Calculated properties

When Co2 Ga3 Mn1 in P4/mmm is calculated with DFT (r2SCAN), the mass density is 8.583 g/cc, the nearest-neighbor distance averaged over all atoms is 2.498 angstrom, the lattice constant a is 2.787 angstrom, the length of lattice vector c is 9.511 angstrom and the average Ga-site bond length (first coordination sphere) is 2.617 angstrom.